HfTiMo$_{2}$ [No. 10], P = 3 GPa / BLYP / density of states within about 0.2 eV of the Fermi energy: 1.101 states/eV per atom
B$_{2}$AsSb [No. 160] / PET-OMat-S (machine-learned potential) / atomic volume: 16.2 Å^3/atom
HgZn$_{5}$Se$_{3}$Te$_{3}$ [No. 156] / HSEsol / calculated minimum direct energy gap: 0.379 eV
Er$_{3}$Ni$_{3}$Sb$_{4}$ [No. 220] / DFT (PBE) / atomic volume: 21.0 Å^3/atom
CdGeS$_{2}$ [No. 140], +2.25% uniaxial deformation along [001] / SCAN / density of states at the Fermi level: 0.361 states/eV per atom
Au4PF [P-43m] / PET-MAD-S 1.6 (machine-learned potential) / lowest optical phonon frequency at Γ (imaginary shown as negative): -25.77 1/cm
ZrWO$_{5}$ [No. 6], under biaxial strain of +2% in the (001) plane, other dimensions fixed / r2SCAN meta-GGA / average nearest-neighbor distance: 1.907 Å / shortest W–X distance (X in the first shell): 1.798 Å / longest W bond length in the first coordination shell: 2.166 Å
Sn$_{2}$BiTaO$_{6}$ [No. 25] / DFT-LDA (remark: doubtful: it includes the strain energy of another functional's geometry) / ΔE$_{f}$: -1.91 eV per atom